r2SCAN-D4//ωB97X-D3(BJ) predicts that homolytic cleavage of the Li–Cl bond in gaseous LiCl (remark: not checked against measurements) has a BDE at 0 K of 4.73 eV.

r2SCAN-D4//ωB97X-D3(BJ) predicts that the splitting of a free IrO(OH) molecule into neutral Ir(OH) and O fragments (remark: not checked against measurements; includes a large, rough spin-orbit shift) has a BDE at 0 K of 6.09 eV.

r2SCAN-D4//ωB97X-D3(BJ) predicts that the splitting of a free Si(CF3)F molecule into neutral Si(CF3) and F fragments (remark: not checked against measurements) has a BDE at 0 K of 6.15 eV.

r2SCAN-D4//ωB97X-D3(BJ) predicts that the gas-phase dissociation Ni(C2Me2)(CO)3 → Ni(C2Me2)(CO)2 + CO (C2Me2: 2-butyne) (remark: not checked against measurements) has a BDE at 0 K of 0.66 eV.